We ran r2SCAN molecular dynamics on the recoil ejection of SiCl from the surface of (2×1)-reconstructed silicon (100) surface with one chlorine atom bonded to each dimer atom (whole-group recoil of SiCl (3 Si-Si bonds to the surface, Si depth 1.94 Å below the highest atom), polar angle 50° from the outward normal, random unblocked azimuth, 1.18 nm² cell, 0 K) (remark: not checked against measurements; may be off, as the trajectory didn't conserve energy well) and found that its estimated kinetic energy of outward center-of-mass motion of escaped SiCl2 for a recoil of 8.587 eV is 0.01 eV.